Calculated properties

the gas-phase ligand exchange MoO2I2 + BCl3 → MoO2ClI + BCl2I; transition-state theory with Eckart tunneling on r2SCAN-D4//ωB97X-D3(BJ) (remark: not checked against measurements; a lower saddle may exist); log10 k_HPL at 100 °C (k in cm³/molecule/s): -24.6; log10 k_HPL at 200 °C (k in cm³/molecule/s): -22.5; log10 k_HPL at 300 °C (k in cm³/molecule/s): -21.1; log10 k_HPL at 400 °C (k in cm³/molecule/s): -20.2
bare θ-TaN(0001), ending in Ta, C atom (in C4H12NSi; bonded to 3 H and N; C-N 1.46 Å) of reacted SiMe2(NMe2)2 (split into C4H12NSi (on Ta) and C2H6N (on Ta)), coverage 1.12 per nm²; r2SCAN ΔSCF on r2SCAN+rVV10 geometries (remark: not checked against measurements; the surface is metastable, as it has a lower form; other products may be lower); C 1s CLS (reference: C bonded to 3 H and N in gaseous BDMADMS, adsorbate-free surface WF added): -0.14 eV; initial-state part of the C 1s shift (relative to C bonded to 3 H and N in gaseous SiMe2(NMe2)2, after adding the adsorbate-free surface's work function): 2.46 eV; final-state (screening) part of the C 1s shift (relative to C bonded to 3 H and N in gaseous SiMe2(NMe2)2, after adding the adsorbate-free surface's work function): -2.60 eV
zirconium disilicide (ZrSi2) in No. 63, Pt substituting for Si (Pt_Si), lowest-energy inequivalent site; RPBE on r2SCAN geometries (remark: not checked against measurements); defect formation energy of dissolved Pt, chemical potentials fixed by bulk Pt and bulk Si: -0.98 eV
SiH2F(SiH3) + NH2OH → SiH2F(ONH2) + SiH4 (in water), pure water as a continuum only, non-dissociated solutes at 1 mol/L; r2SCAN-D4/SMD//B3LYP-D4 (remark: checked against only a few measurements); reaction Gibbs energy Δ_rG at 25 °C: -101.4 kJ/mol
a-GaZnO (Ga:Zn = 2:1), O atom (bonded to 2 Ga and 1 Zn; 3.11 Å from the defect) at an O vacancy holding one H (charge -1; as H on metal; the missing O was bonded to 2 Ga and 1 Zn; nearest metals Zn at 1.8 Å, Ga at 1.8 Å, Ga at 2.4 Å, Ga at 3.0 Å and Ga at 3.2 Å); r2SCAN (remark: not checked against measurements; a learned potential made the glass; it may ionize in a larger cell; metals trap two of the electrons; without the cell's charged background, about 0.2 eV higher per unit of positive charge; with the core hole its sign may differ); O 1s binding energy shift in the initial-state approximation, relative to the O mean in the pristine film: -0.12 eV; initial-state oxygen 1s core-electron binding energy minus that of the same atom without the defect: -0.16 eV
monoclinic hafnium oxide in No. 14, pair made of Zr substituting for Hf and S substituting for O (Zr_Hf–S_O), charge-state-specific ground-state geometry; HSE06 (remark: not checked against measurements); relaxation volume in charge state 0: 4.5 Å3; slope of the defect formation energy versus biaxial strain in the (001) plane (tensile positive) for charge state 0: -291 meV/%; ∂E_form/∂ε for [100] uniaxial loading with free lateral relaxation, tensile strain positive, charge 0: -14 meV/%
amorphous phase of CaMgSi2O6, one triplet O2 molecule, at one cell's bottleneck, in a ring of 2 Ca, 4 Si and 6 O atoms, centred 1.47 Å from the nearest atom of the undisturbed glass, closest contact O to O 2.34 Å; transition-state theory on r2SCAN+rVV10 (remark: not checked against measurements; a learned potential made the glass; bonds of the glass change; the search can miss sites where the gas takes an electron or reacts; uncertain by an order of magnitude or more; a real film may be far more permeable); log₁₀[P/(mol m⁻¹ s⁻¹ Pa⁻¹)] (that cell, dilute gas, 25 °C): -41.6; log₁₀[P/(mol m⁻¹ s⁻¹ Pa⁻¹)] (that cell, dilute gas, 200 °C): -31.9; log₁₀[P/(mol m⁻¹ s⁻¹ Pa⁻¹)] (that cell, dilute gas, 400 °C): -26.9; log₁₀[P/(mol m⁻¹ s⁻¹ Pa⁻¹)] (that cell, dilute gas, 900 °C): -21.7
(111) face of bare nickel, ordered monolayer of the thiol C12H23F3S (R-SH → RS* + ½ H2, R = 12,12,12-trifluorododecyl), molecular coverage 4.81 nm⁻², 1 per periodic cell; rev-vdW-DF2 (remark: not checked against measurements; uncertain by about 0.2 μB); m_spin(coated FM slab) − m_spin(uncoated FM slab): -0.5 μB per molecule
the aqueous oxidation of the Ge-Ge bond of Ge(OGeH3)3-GeH3 (a cluster model of germanium under its native oxide) by peracetic acid, 3 further explicit waters, etchant at 1 mol/L, multistep oxidation; r2SCAN-D4/SMD//B3LYP-D4 (remark: this method missed its lab check; the change with temperature is unreliable; B3LYP-D4 and ωB97M-V disagree, so the saddle may be misplaced; ωB97M-V's barriers for Ge and SiGe are far above those from measured etch rates); log10 of the Eyring rate constant per bond (s⁻¹) at 80 °C and 1 M etchant: 1.1
clean (111) surface of copper, Sn atom (bonded to 4 F) of intact adsorbed SnF4, surface coverage 1.14 nm⁻²; RPBE ΔSCF on r2SCAN+rVV10 geometries (remark: its lab check passed, but had no case like this; partly dissociated, with a bond stretched by over 18%; its calibration, in a metal, may not carry over); Sn 3d5/2 binding energy (referenced to the Fermi level, calibrated to one measured line): 486.55 eV
ScAl in No. 221, Sn in solid solution, Δμ_i ≤ 0 and vacancy E_f ≥ 0 as the only bounds on the rich limits, no limits from other compounds; optB86b-vdW on r2SCAN geometries (remark: the same calculation in r2SCAN missed its lab check; may not be converged with the cell's size; this route is in doubt); activation energy for Sc-vacancy-mediated diffusion at equilibrium under Sc-rich conditions, referenced to the most stable site: 4.38 eV; Q (V_Sc mechanism, equilibrium, Al-rich, from the most stable site): 1.53 eV
alpha-quartz silica in No. 154, pair made of the Li interstitial and Sn substituting for Si (Li_i–Sn_Si), charge 0, spin 1/2, about C1 symmetry, nucleus: O with 2 Si at 1.61 Å, 3.24 Å from the atom with the most spin; r2SCAN on HSE06 geometries; nuclear quadrupole coupling constant of ¹⁷O: -5.29 MHz; atomic spin population (Voronoi partitioning): 0.056 electrons